crystal; space group; case; experiment; functional; ionization energy [eV]
orthorhombic Ba4Sb2SiSe11 (010) surface; Cmc21; Si-terminated, with 2 Se and Se beneath, from the bulk band edges; -; HSE06; 5.55
Bi3AsSe3; P21/m; (10-1) surface, ending in half a plane of Bi over Se, half a plane of As, half a plane of Bi and Bi, from the bulk band edges; -; r²SCAN+rVV10; 4.33
Ba3Zr2S7; I4/mmm; (100) surface, ending in Ba3Zr2S7 over Ba3Zr2S7, from the bulk band edges; -; HSE06; 5.27
monoclinic Ba3MoO6 (11-1) surface; C2/m; O-terminated, with BaMoO2 beneath, from the bulk band edges; -; r2SCAN; 5.05
orthorhombic RuSbAs (011) surface; Pmn21; As-terminated, with As and Ru beneath, from the bulk band edges; -; r2SCAN; 4.97
Cd2Ge2AsP3; C2; (001) surface, ending in half a plane of As over Cd, from the bulk band edges; -; r2SCAN; 4.70
monoclinic As2O3 (001) surface; P21; As-terminated, with O, AsO and O beneath, from the bulk band edges; -; HSE06; 6.50
orthorhombic LiZn(SO4)F (101) surface; Pnma; terminated by half a plane of Li, with F beneath, from the bulk band edges; -; HSE06; 7.71
tetragonal SrCuF4 (001) surface; I4/mcm; terminated by half a plane of Cu, with 2 F beneath, from the bulk band edges; -; HSE06; 9.43
tetragonal KNaEuNbO5 (100) surface; P4/nmm; terminated by 2 O, with KNaEuNbO beneath, from the bulk band edges; -; HSE06; 5.32
tetragonal SrCu2(BO3)2 (101) surface; I-42m; O-terminated, with Cu beneath, from the bulk band edges; -; HSE06; 6.31
BaY2NiO5; Immm; (100) surface, ending in BaY2NiO5 over BaY2NiO5, from the bulk band edges; -; r²SCAN+U; 4.00
alpha-FeP4 (131) surface; P21/c; terminated by 7 P, with 5 P beneath, from the bulk band edges; -; HSE06; 5.81
K2Te; Fm-3m; (111) surface, ending in K over Te, from the bulk band edges; -; HSE06; 4.04
trigonal YOF (0001) surface; -; F-terminated, with Y beneath, from the bulk band edges; -; HSE06; 7.54
monoclinic Be2Sn2AsP3 (11-1) surface; C2; P-terminated, with BeSn beneath, from the bulk band edges; -; r2SCAN; 5.34
rhombohedral K4HgAs2 (10-11) surface; R-3m; K-terminated, with K and As beneath, from the bulk band edges; -; HSE06; 2.58
orthorhombic CaHfO3 (010) surface; Pnma; CaO-terminated, with O beneath, from the bulk band edges; -; HSE06; 5.63
tetragonal Ti2Pt2GaBi (101) surface; I-42d; Pt-terminated, with TiBi beneath, from the bulk band edges; -; HSE06; 4.64
14H-SiC (10-11) surface; -; terminated by SiC (out of Si3C3), with Si, C (out of SiC), Si (out of SiC), C, Si2C2 (out of Si3C3), Si, SiC, C, Si, C, SiC2 (out of Si2C2) and Si3C3 beneath, from the bulk band edges; SiC (phase not stated): ionisation energy = 6.5 eV (approximate value); r2SCAN; 5.68
monoclinic YCrO4F (110) surface; C2/m; F-terminated, with O beneath, from the bulk band edges; -; HSE06; 9.96
triclinic FeVO4·H2O (001) surface; P-1; O-terminated, with O and FeH2 beneath, from the bulk band edges; -; r²SCAN+U; 7.56
double perovskite Ba2CoWO6 (111) surface; -; terminated by half a plane of Co, with BaO3 beneath, from the bulk band edges; -; r²SCAN+U; 4.45
monoclinic BaMg2Si2O7 (001) surface; C2/c; MgO-terminated, with O beneath, from the bulk band edges; -; r2SCAN; 6.33